Computed values

HSE06 with spin-orbit coupling gives Bi2PTe3IBr2 (Cm) a spin splitting at the conduction edge in HSE06 of 182 meV, a linear coefficient of the conduction edge's spin splitting in HSE06 of 2.60 eV Å, a share of Rashba's pattern in the conduction edge's spins in HSE06 of 99 %, a share of the conduction edge's spins on one axis in HSE06 of 61 %, an overall share of the conduction edge's spins on one axis in HSE06 of 61 % and a valley splitting of the valence edge in HSE06 of 0.000 meV.
HSE06 with spin-orbit coupling predicts that ZrBiYPbO6 (P2/c) has a spin splitting at the conduction edge in HSE06 of 0.000 meV, a band gap with spin-orbit coupling in HSE06 of 2.79 eV, a spin splitting at the valence edge in HSE06 of 0.000 meV, a linear coefficient of the valence edge's spin splitting in HSE06 of 0.00 eV Å, a linear coefficient of the conduction edge's spin splitting in HSE06 of 0.00 eV Å and an excess of the least direct gap over the band gap with spin-orbit coupling in HSE06 of 0.12 eV.
HSE06 with spin-orbit coupling predicts that Na6Pd3TeS5 (Cm) has a spin splitting at the conduction edge in HSE06 of 5 meV, a valley splitting of the valence edge in HSE06 of 0.000 meV and an excess of the least direct gap over the band gap with spin-orbit coupling in HSE06 of 1.04 eV.
HSE06 with spin-orbit coupling gives PdNa2TeS (Cm) a spin splitting at the conduction edge in HSE06 of 115 meV, a band gap with spin-orbit coupling in HSE06 of 1.02 eV, a share of the valence edge's spins on one axis in HSE06 of 96 %, a spin splitting at the valence edge in HSE06 of 165 meV, a linear coefficient of the valence edge's spin splitting in HSE06 of 1.01 eV Å and an excess of the least direct gap over the band gap with spin-orbit coupling in HSE06 of 0.90 eV.